Calculated properties

| Crystal | Symmetry | Method | ρ_calc [g/cc] | Average nearest-neighbor distance [Å] | Lattice parameter a [Å] | b-axis length [Å] | c lattice constant [Å] | Lattice parameter β (conventional cell) [deg] |
|---|---|---|---|---|---|---|---|---|
| In₃AlGa₃P₂As₅ | Cm | HSE | 4.939 | 2.455 | 17.91 | 4.101 | 10.05 | 112.1 |
| La₂Co₂Pb₃GeSi₂ | C2 | r²SCAN | 8.733 | 2.516 | 6.484 | 10.34 | 6.505 | 92.18 |